Task: estimate the DFT (r2SCAN) result for monoclinic SrY2PdO6 (P21/c).
Answer: elastic constant (C11) 229 GPa, elastic constant (C12) 105 GPa, elastic constant (C13) 68.3 GPa, elastic constant (C22) 278 GPa, elastic constant (C23) 64.5 GPa and elastic constant (C33) 138 GPa